First-principles data

reactant complex of the gas-phase reaction Zr(N(CH3)2)4 + Si(OH)(NH2)3 → Zr(OSi(NH2)3)(N(CH3)2)3 + HN(CH3)2, singlet; second reactant: a molecular model of a silanol on nitride; surface modeled: silicon nitride by PBE0-D3(BJ)//ωB97X-D3(BJ) (remark: not checked against measurements) -> enthalpy relative to the separated reactants at 298 K -66.2 kJ mol⁻¹
Au_5 supported on CH3-passivated Si(111), every top-layer Si atom capped by a single CH3, best structure from the search, no reaction with the substrate by rev-vdW-DF2 (remark: the same calculation in r2SCAN+rVV10 missed its lab check; may include a change of the surface itself; a larger cell may hold a lower, longer shape) -> E_b/n relative to isolated adatoms (positive = attractive) 1.46 eV, dissociation energy for loss of one atom as an isolated adatom 1.83 eV
the gas-phase reaction V(NMe2)4 + HF → VF(NMe2)3 + HNMe2 by ωB97M(2)//PBE0-D3(BJ) (remark: not checked against measurements; the reactants first form a complex; the barrier from the reactants' complex may be much higher) -> ΔH‡ (298 K), one step, relative to separated reactants -36.1 kJ mol⁻¹
Rh3Si4 (Pnma) by RPBE//rev-vdW-DF2 (remark: not checked against measurements) -> temperature-dependent free energy of formation evaluated at 200 °C in the harmonic approximation -0.689 eV/atom, temperature-dependent free energy of formation evaluated at 300 °C in the harmonic approximation -0.689 eV/atom, temperature-dependent free energy of formation evaluated at 400 °C in the harmonic approximation -0.689 eV/atom
the gas-phase dissociative ionization e⁻ + WH2F → WH2 + F⁺ + 2 e⁻ by B2GP-PLYP-D3(BJ)//ωB97X-D3(BJ) (remark: not checked against measurements) -> thermochemical onset at 0 K 23.22 eV
Al vacancy on Al/Au-terminated fluorite AuAl2(110), bulk-terminated surface by RPBE + transition-state theory with r2SCAN vibrations (remark: the same calculation in r2SCAN missed its lab check on pure metals' adatoms; this ideal face wouldn't be stable in equilibrium) -> log10 of the defect diffusion coefficient in cm²/s at 300 °C perpendicular to [-110] -4.9, log10 surface mass diffusivity δD [cm³/s], stoichiometric crystal, across [-110], 100 °C -20.3, log10 surface mass diffusivity δD [cm³/s], stoichiometric crystal, across [-110], 300 °C -16.8, log10 surface mass diffusivity δD [cm³/s], stoichiometric crystal, across [-110], 400 °C -15.9
Si3N4, recoiling Si atom, β-Si3N4 structure, bonded to 4 N, 182-atom cell at 0 K, kicked along [-0.9 -0.1 1 -0.09], 56° from pointing at a bonded neighbour, on a line that passes 1.3 Å from the N atom 3.0 Å ahead by r2SCAN molecular dynamics -> maximum PKA displacement at a recoil energy of 88.7 eV 10.28 Å
reaction Ir(C2H4)2(Cp)* → Ir(cyclo[CCHCHCHCH])(C2H4)2* + H* on Ir(111) by harmonic transition-state theory on r2SCAN+rVV10//rev-vdW-DF2 (remark: the same calculation in rev-vdW-DF2 missed its lab check on barriers; the barrier may be too low, as DFT didn't follow the whole path; no saddle, as the path falls straight to the products) -> log10 of the forward rate coefficient in s⁻¹ at 200 °C 12.8, log10 of the forward rate coefficient in s⁻¹ at 300 °C 12.9, log10 of the forward rate coefficient in s⁻¹ at 400 °C 13.0, log10 of the backward rate constant in site⁻¹ s⁻¹ at 300 °C and unit coverages -13.7, log₁₀ of the surface reaction probability per collision from the gas phase at 300 °C 0.0